DFT results

rutile SnO2 (space group P42/mnm), In on Sn's site next to N on O's site, charge +3, spin 1/2, about C1 symmetry, nucleus: Sn with 6 O at 2.02 to 2.24 Å, 3.1 Å from the atom with the most spin
functional: HSE06
remark: the isotropic part lacks core polarization
a_iso(¹¹⁹Sn): -191 MHz
anisotropic part (A∥ − a)/2 of the ¹¹⁹Sn hyperfine interaction: -12.1 MHz

monoclinic InGaZnO4 (space group P2/m), nearest-neighbor Sn_{Ga}–Zn_{Ga} pair, Ga and Zn ordered in rows, charge +1, spin 1/2, about C1 symmetry, nucleus: Sn with 5 O at 1.97 to 2.06 Å, part of the defect, 4.03 Å from the atom with the most spin
functional: PBEsol on HSE06 geometries
remark: the isotropic part lacks core polarization
a_iso(¹¹⁹Sn): 18.3 MHz
anisotropic part (A∥ − a)/2 of the ¹¹⁹Sn hyperfine interaction: -0.16 MHz

monoclinic HfO2 (space group P2_1/c), nearest-neighbor Sn_{Hf}–Sn_{Hf} pair, charge +1, spin 1/2, about C1 symmetry, nucleus: Sn with 7 O at 2.03 to 2.36 Å, part of the defect, 2.17 Å from the atom with the most spin
functional: PBEsol on HSE06 geometries
remark: the isotropic part lacks core polarization
a_iso(¹¹⁹Sn): 133 MHz
anisotropic part (A∥ − a)/2 of the ¹¹⁹Sn hyperfine interaction: 3.25 MHz

InP, nearest-neighbor Sn_{In}–V_{P} pair, charge +1, spin 1/2, about Cs symmetry, nucleus: Sn with 3 P at 2.61 Å, part of the defect, 3.85 Å from the atom with the most spin
functional: HSE06
remark: this charge is never the stable one; the isotropic part lacks core polarization
a_iso(¹¹⁹Sn): -5066 MHz
anisotropic part (A∥ − a)/2 of the ¹¹⁹Sn hyperfine interaction: -46.0 MHz